Simulation summary

Compound & Space group & System & Functional & Remark & Hf-177 isotropic HFCC [MHz] & Dipolar ¹⁷⁷Hf hyperfine coupling constant T (A∥ = a$_{iso}$ + 2T) [MHz] \\
\hline
HfO2 & Pca21 & La on Hf's site next to Y on Hf's site, charge -1, spin 1/2, about C1 symmetry, nucleus: Hf with 7 O at 2.04 to 2.25 Å, 4.07 Å from the atom with the most spin & r2SCAN on HSE06 geometries & this charge is never the stable one; the electron may be partly the host's own; the isotropic part lacks core polarization & 12.5 & 4.72 \\